[r2SCAN+rVV10] Ru(0001) surface, no adsorbates or surface termination groups, reaction Pt(MeCp)Me3 → Pt(MeCp)Me2* + Me* (dissociative adsorption), 1.01 nm² cell: Bader charge of the reacting Ru atom at the transition state = 0.04 e, Bader charge of the reacting Pt atom at the transition state = 0.49 e, Bader charge of the reacting C atom at the transition state = -0.40 e